Formula & Symmetry & Theory & States at the Fermi level [per eV per atom] \\
\hline
YFeSn3 & Cmmm & DFT (r2SCAN) & 0.45 \\
Sr5Ca3Mn7FeO24 & Cm & r2SCAN+U & 0.056 \\
Pd4Pt3Cu & C2/m, #12 & DFT (r2SCAN) & 1.36 \\
Er4Rh7Ge6 & Im-3m, #229 & DFT (r2SCAN) & 0.48 \\
Cu2ZrSb2O4Se2 & I4/mmm, #139 & DFT (r2SCAN) & 0.008 \\
Sc2ZnIn2 & Amm2, #38 & DFT (r2SCAN) & 0.51 \\
Ta4Nb4Tc & I4/mmm & DFT (r2SCAN) & 1.08 \\
TaMn4Pt15 & P4/mmm, #123 & DFT (r2SCAN) & 0.64 \\
La2RuCuN & P4/mmm, #123 & DFT (r2SCAN) & 0.39 \\
La3Mg2In & P4/mmm, #123 & DFT (r2SCAN) & 1.16 \\
CrRh5Al4 & P4/mmm, #123 & DFT (r2SCAN) & 0.49 \\
Cu2FeTi3(PO4)6 & P1, #1 & r2SCAN+U & 0.27 \\
Ca3CuGa3 & C2/m & DFT (r2SCAN) & 0.64 \\
TiSnSe & P4/nmm & DFT (r2SCAN) & 0.37 \\
Sc5MgIn6 & Immm, #71 & DFT (r2SCAN) & 0.49 \\
Zr2PdCu & P4/mmm, #123 & DFT (r2SCAN) & 0.94 \\
Ni2Si & P4/nmm, #129 & DFT (r2SCAN) & 0.17 \\
La2ScRh4Si3 & P-4m2, #115 & DFT (r2SCAN) & 0.52 \\
Ti6InGa2 & P4_2/mnm, #136 & DFT (r2SCAN) & 0.39 \\
MoFe3 & Fm-3m, #225 & DFT (r2SCAN) & 0.59 \\
Ca3Fe2Ge4 & C2/m, #12 & DFT (r2SCAN) & 0.33 \\
Mn6Co5Ru & Immm, #71 & DFT (r2SCAN) & 0.84 \\
LaTa2Ni9 & R-3m & DFT (r2SCAN) & 0.68 \\
Ag3ZnCr8Se16 & R3m, #160 & DFT (r2SCAN) & 0.35 \\